Calculated properties

Compound	Space group	Case	Method	Remark	Harmonic frequency shift on replacing the defect's ⁷Li with ⁶Li [cm-1]	Δω$_{harm}$ (¹⁴N → ¹⁵N at an N site 2.05 Å from the defect Li) [cm-1]
wurtzite GaN	#186	(Fe$_\text{Ga}$–Li$_\text{Ga}$) defect complex, charge -2, Cs symmetry, local vibrational mode: the 8th highest of 9, in a phonon gap	DFT (r2SCAN)	its lab check passed, but had no case like this	8.9	-2.4